First-principles data

Within r2SCAN, a (101)-oriented silver orthosilicate surface (P42/n) is found to have a surface energy of 0.62 J/m².

Within r2SCAN, a (11-20)-oriented TbHTe surface (P-6m2) is found to have a surface energy of 0.86 J/m².

a (01-15)-oriented NaSc3Se4 surface (R-3m) was studied in r2SCAN (remark: perhaps lowered by a distortion), where its surface energy equals 0.53 J/m².

Within r2SCAN, a (22-3)-oriented Mg3Hg2Se5 surface (C2) is found to have a surface energy of 0.39 J/m².

Within r2SCAN+rVV10, a (111)-oriented indium(II) telluride surface (Pm-3m) is found to have a surface energy of 0.12 J/m².

The (120) surface of DyAlO3 (Pnma) was studied in r2SCAN, where its surface energy equals 1.87 J/m².

The (010) surface of TbTaO4 (P2/c) was studied in r2SCAN, where its surface energy equals 0.85 J/m².

Within r2SCAN, a (0001)-oriented HoScOs surface (P-62m) is found to have a surface energy of 1.43 J/m².

Within r2SCAN, a (10-12)-oriented hexagonal manganese monoarsenide surface is found to have a surface energy of 0.83 J/m².

a (001)-oriented Rb2PtO2 surface (Immm) was studied in r2SCAN, where its surface energy equals 0.44 J/m².

The (121) surface of Li3AgS2 (Ibam) was studied in r2SCAN, where its surface energy equals 0.43 J/m².

Within r2SCAN, a (0001)-oriented Nb5N6 surface (P63/mcm) is found to have a surface energy of 2.26 J/m².